formula & case & method & remark & energy of reaction with all species adsorbed separately [eV] \\
\hline
the reaction CH3OH* → CH2OH* + H* on Mo(321) precovered with 2.4 (Cp) per nm² & 1.67 nm² cell & RPBE//rev-vdW-DF2 & not checked against measurements; the layer has a lower arrangement that the search missed & -0.05 \\
the reaction CNH* → CN* + H* on Al-terminated NiAl(100) & - & r2SCAN+rVV10//rev-vdW-DF2 & not checked against measurements & 0.14 \\
reaction Rh(EtCp)(cod)* → Rh(EtCp)* + cod* on Rh(211) & cod: 1,5-cyclooctadiene & rev-vdW-DF2 & this method puts whole depositions too far uphill; an adsorbate's ring lies on the surface, and has nearly left its metal & -1.61 \\